Calculated properties

film of AlN(10-10) on tetragonal HfO2(001), lattice match 4 by r²SCAN+rVV10 → work of separation per unit area 2.49 J/m², shortest interfacial contact distance 1.77 angstrom, interfacial dipole shift -0.598 eV
PtSn2(110)/B4C(010) interface by r²SCAN+rVV10 with HSE06 band edges (remark: this method failed a lab check: a barrier's change between two metals on one substrate) → Schottky barrier height for electrons 2.07 eV, Schottky barrier height for holes 1.71 eV